DFT results

At the DD-RSH-CAM level, interstitial Al in tetragonal PbTiO3 (space group P4mm) (remark: a lower state may be missing; this method missed its lab check on levels) shows a zero phonon line (hole capture at charge +2) of 2.55 eV, a relaxation energy (hole capture at charge +2) of 1.21 eV, a mean phonon energy (hole capture at charge +2) of 79 meV, a lower bound on the Huang Rhys factor (hole capture at charge +2) of 15.3, a classical barrier to nonradiative capture (hole capture at charge +2) of 0.37 eV and an emission peak if radiative (hole capture at charge +2) of 1.34 eV.
At the r2SCAN with HSE06 band edges level, a titanium interstitial defect in rhombohedral AlLaO3 (remark: a lower state may be missing) shows a zero phonon line (hole capture at charge +2) of 3.07 eV, a relaxation energy (hole capture at charge +2) of 0.89 eV, a mean phonon energy (hole capture at charge +2) of 51 meV, a classical barrier to nonradiative capture (hole capture at charge +2) of 1.34 eV and an emission width at 300 K (hole capture at charge +2) of 0.58 eV.
At the HSE level, a ruthenium interstitial defect in ordered Ga0.125Al0.875N (space group Cm, no. 8) (chemically ordered alloy) (remark: a lower state may be missing; this method missed its lab check on levels) shows a zero phonon line (hole capture at charge +1) of 3.31 eV, a relaxation energy (hole capture at charge +1) of 1.11 eV, a mean phonon energy (hole capture at charge +1) of 75 meV, a lower bound on the Huang Rhys factor (hole capture at charge +1) of 14.8, a classical barrier to nonradiative capture (hole capture at charge +1) of 1.10 eV and an emission peak if radiative (hole capture at charge +1) of 2.20 eV.
According to DD-RSH-CAM, calcium replacing aluminum in cubic AlAs (remark: a charge may not be stable; this method missed its lab check on levels) has a zero phonon line (electron capture at charge 0) of 1.66 eV, a relaxation energy (electron capture at charge 0) of 0.38 eV, a mean phonon energy (electron capture at charge 0) of 27 meV, a classical barrier to nonradiative capture (electron capture at charge 0) of 1.09 eV, an emission peak if radiative (electron capture at charge 0) of 1.28 eV and an emission width at 300 K (electron capture at charge 0) of 0.34 eV.
At the r2SCAN+rVV10 with HSE06 band edges level, Pb on W's site in 2H-WS2 (space group P63/mmc) shows a zero phonon line (hole capture at charge -2) of 1.04 eV, a relaxation energy (hole capture at charge -2) of 0.04 eV and an emission width at 300 K (hole capture at charge -2) of 0.11 eV.
At the r2SCAN with HSE06 band edges level, nickel replacing titanium in anatase (O2Ti) (remark: this method missed its lab check on levels) shows a zero phonon line (hole capture at charge -2) of 1.93 eV, a relaxation energy (hole capture at charge -2) of 0.86 eV, a mean phonon energy (hole capture at charge -2) of 69 meV, a lower bound on the Huang Rhys factor (hole capture at charge -2) of 12.5, a classical barrier to nonradiative capture (hole capture at charge -2) of 0.33 eV and an emission width at 300 K (hole capture at charge -2) of 0.62 eV.
According to r2SCAN with HSE06 band edges, lanthanum replacing silicon in sinoite (N2OSi2) (remark: the carriers may be the host's own; this method missed its lab check on levels) has a zero phonon line (electron capture at charge 0) of 4.56 eV, a relaxation energy (electron capture at charge 0) of 1.58 eV, a mean phonon energy (electron capture at charge 0) of 75 meV, a classical barrier to nonradiative capture (electron capture at charge 0) of 1.41 eV and an emission width at 300 K (electron capture at charge 0) of 0.86 eV.
At the DD-RSH-CAM level, Cu on Cd's site in zinc-blende CdS (space group F-43m) (remark: this method missed its lab check on levels) shows a zero phonon line (electron capture at charge 0) of 0.41 eV, a relaxation energy (electron capture at charge 0) of 0.27 eV, a mean phonon energy (electron capture at charge 0) of 27 meV, a lower bound on the Huang Rhys factor (electron capture at charge 0) of 9.8 and a classical barrier to nonradiative capture (electron capture at charge 0) of 0.02 eV.
According to r2SCAN with HSE06 band edges, titanium replacing zirconium in ordered Hf0.5Zr0.5O2 (space group P2_1, no. 4) (chemically ordered alloy) (remark: this method missed its lab check on levels) has a zero phonon line (hole capture at charge -1) of 3.97 eV, a relaxation energy (hole capture at charge -1) of 0.85 eV, a mean phonon energy (hole capture at charge -1) of 68 meV, a lower bound on the Huang Rhys factor (hole capture at charge -1) of 12.5, a classical barrier to nonradiative capture (hole capture at charge -1) of 2.86 eV and an emission width at 300 K (hole capture at charge -1) of 0.61 eV.
At the HSE level, a platinum interstitial defect in rock salt MgO (remark: a lower state may be missing; a charge may not be stable; this method missed its lab check on levels) shows a zero phonon line (electron capture at charge +1) of 3.83 eV, a relaxation energy (electron capture at charge +1) of 1.48 eV, a mean phonon energy (electron capture at charge +1) of 65 meV, a lower bound on the Huang Rhys factor (electron capture at charge +1) of 22.6, a classical barrier to nonradiative capture (electron capture at charge +1) of 0.93 eV and an emission peak if radiative (electron capture at charge +1) of 2.35 eV.
According to r2SCAN with HSE06 band edges, a copper interstitial defect in beta-Ga2O3 (remark: a lower state may be missing) has a zero phonon line (electron capture at charge +2) of 2.90 eV, a relaxation energy (electron capture at charge +2) of 1.07 eV, a mean phonon energy (electron capture at charge +2) of 57 meV, a lower bound on the Huang Rhys factor (electron capture at charge +2) of 18.7, a classical barrier to nonradiative capture (electron capture at charge +2) of 0.78 eV and an emission width at 300 K (electron capture at charge +2) of 0.65 eV.
At the HSE level, titanium replacing calcium in cubic CaF2 (remark: this method missed its lab check on levels) shows a zero phonon line (electron capture at charge +2) of 5.66 eV, a relaxation energy (electron capture at charge +2) of 1.96 eV, a mean phonon energy (electron capture at charge +2) of 59 meV, a lower bound on the Huang Rhys factor (electron capture at charge +2) of 33.3, a classical barrier to nonradiative capture (electron capture at charge +2) of 1.75 eV and an emission peak if radiative (electron capture at charge +2) of 3.70 eV.